| compound | symmetry | system | functional | remark | result | experiment |
|---|---|---|---|---|---|---|
| BaSrZr2O6 | Cmmm | - | PBE | - | formation energy -3.27 eV per atom | - |
| SrGa2Al2 | Imm2 | neutral Sr-on-Al antisite (5-fold site), 25-atom cell | PBEsol | - | density of states within about 0.4 eV of the Fermi level 0.264 states/eV per atom | - |
| Ni (001) surface | - | t_film = 15.6 Å | PBEsol | - | surface energy 2.67 J/m² | Ni (Fm-3m): mean surface energy = 2.28 J/m² (crystal-vapor) |
| ordered Sn0.5Ge0.5N (010) surface | Ima2 | t_film = 11.7 Å | RPBE | - | ionization potential 4.20 eV | - |
| NiAl | - | slab model of the (110) surface, t ≈ 10 Å, outermost Al atoms replaced with Fe | RPBE | - | work function 4.21 eV | - |
| Cs2Rb3KBr6 | Cmmm | - | LDA | - | volume 32.6 Å³ per atom | - |
| rokühnite (H4FeO2Cl2) | - | (110) surface, t_film = 5.8 Å | r2SCAN | - | net magnetic moment 0.44 μB per atom | - |
| PtNi3Si4 | Pm | neutral vacant nickel site (Vac_Ni) (site 3 of 3), supercell of 32 atoms | r2SCAN | - | density of states within about 0.4 eV of the Fermi level 0.289 states/eV per atom | - |
| N1 Re3 | Amm2, #38 | Sn-for-Re substitution (12-fold site), under +3% of biaxial strain in the (11-20) plane, 1 in 24 | PET-OMat-S (machine-learned potential) | - | substitution energy 2.75 eV | - |
| HfNbN2 | P3m1 | neutral vacant nitrogen site (Vac_N), vs. pure elements, 36 atoms/cell | PBE | doubtful: it includes the strain energy of another functional's geometry | formation energy 2.85 eV | - |
| SnGe3SSe3 | Pm | neutral Sn-on-Se antisite (next to 3 Ge), 32-atom cell | rVV10 | - | calculated gap between filled and empty levels 0.088 eV | - |
| LiGaTe2 | R3m | - | PET-OMat-S (machine-learned potential) | - | volume 30.8 Å³ per atom | - |
| ScRuP | P-62m | - | PBE | - | formation energy -1.19 eV per atom | - |
| epsilon-GaTe | P-6m2 | sheet, 3 layers | HSE06@PBE | - | electron affinity 3.86 eV | - |
| ordered In0.5Ga0.5Se | P-3m1 | 2D form, number of layers: 1 | LDA | - | calculated band gap 1.62 eV | - |
| alpha-Al2O3 | - | - | HSE06@PBE | - | calculated smallest direct gap 7.932 eV | band gap = 8.7 eV (α, single crystal) |
| PbSnTe2 (11-20) surface | R-3m | t_film = 6.7 Å | LDA | - | work function 4.47 eV | - |
| GaAl2BN4 | Aem2 | neutral Ga vacancy, 32-atom cell | PBEsol+D3 | - | net spin moment of the cell 3 μB; largest spin moment on one atom 0.250 μB | - |
| NiFeSb | R3m | gold at the nickel position (Au_Ni), on 1 of 8 sublattice sites | r2SCAN | - | substitution energy 1.08 eV | - |
| Zn3O2S (100) surface | Imm2 | t_film = 5.2 Å | PBE | - | mean distance to the nearest neighbour 1.984 Å; distance between the film's outermost nuclei 4.144 Å; shortest distance between two atoms 1.878 Å | - |
| BaSrZrSnO6 | F-43m | - | HSE03 | doubtful: it includes the strain energy of another functional's geometry | energy of mixing from Ba2ZrSnO6 and Sr2ZrSnO6 in the Fm-3m structure 3.427 meV/atom | - |
| Cd3SeTe2 (010) surface | Imm2 | t_film = 20.2 Å | LDA | - | calculated smallest direct gap 0.761 eV | - |
| Si2CGe | P3m1 | neutral germanium on the silicon site (Ge_Si) (site 5 of 6), vs. pure elements, 36 atoms/cell | PBE | - | formation energy 0.02 eV | - |
| scheelite-type BaWO4 (001) surface | I41/a | t_film = 9.7 Å | PET-MAD-S 1.6 (machine-learned potential) | - | surface energy 0.47 J/m² | - |